| Formula | Space group | Method | Result |
|---|---|---|---|
| Ca4Se3 | R-3m, rhombohedral | rev-vdW-DF2 | volume 28 Å³ per atom |
| delta-tungsten mononitride | P-6m2, hexagonal | r²SCAN | width of the hyperbolic range of photon energy 0.00 eV; chroma C* 26; lightness L* 83; redness a* 7; yellowness b* 25; least plasma energy over polarisations 8.37 eV |